First-principles data

formula	space group	theory	volume [Å³/atom]
HgRhSi₂	P4/nmm	r2SCAN+SOC	16.3